{"compound": "Y8Ru3Au2 intermetallic", "space_group": "Cmmm, orthorhombic", "method": "DFT-r2SCAN", "Fermi-level DOS including spin-orbit effects [per eV per atom]": 0.64}
{"compound": "Ba2InGeTe5", "space_group": "Cmc21, orthorhombic", "method": "r2SCAN+rVV10", "size of the Ge NMR quadrupolar coupling CQ [MHz]": 36.2, "highest NQR transition frequency for Ge [MHz]": 6.03}